Computed values

With GGA-PBE, we obtain for V₂H (divanadium hydride) [I4₁/amd, No. 141] ((100)-plane biaxial strain: -1%) a mean density of states in a window of roughly ±0.4 eV centred on EF of 0.697 states/eV per atom, a strain energy per atom of 2.383 meV per atom and an average in-plane stress (tensile positive) of -3.656 GPa.

With vdW-DF-cx, we obtain for titanium hafnium niobium oxide (TiHf₂NbO₈) [P2, No. 3] (remark: doubtful: the average over energy may be far from the value at the Fermi level itself, and can even change the other way) a mean density of states in a window of roughly ±0.4 eV centred on EF of 0.332 states/eV per atom and a spin polarization ratio near the Fermi energy of 50.53 %.